compound, space group, system, method, remark, surface energy per unit area [J/m2]
(11-20) TaTiC₂ surface, "R-3m, rhombohedral", 4.6 Å thick film, PBEsol, -, 3.95
(11-20) Ti₃WC₄ surface, "R-3m, rhombohedral", 7.7 Å thick film, PBE, -, 3.26
wurtzite HgS, P63mc, "(10-10) surface, 10.8 Å film", r2SCAN, -, 0.20
(001) orthorhombic barium iodide surface, -, 15.9 Å thick film, r2SCAN, doubtful: it includes the strain energy of another functional's geometry, 0.18